[rev-vdW-DF2] the reaction Ru(dmbd)(CO)2* → Ru(dmbd)(CO)* + CO* on Ru(10-15), dmbd: 2,3-dimethylbutadiene (remark: the barrier may be far too high, as the path may not begin at the reactant's lowest pose; the path may not begin at the reactant's pose): Ru-C bond length in the transition state (breaking bond) = 2.39 Å, imaginary frequency of the transition state (magnitude, rigid slab) = 213 1/cm, net Bader charge on the adsorbate in the activated complex = -0.87 e, change in forward activation energy on including zero-point energy = 0.02 eV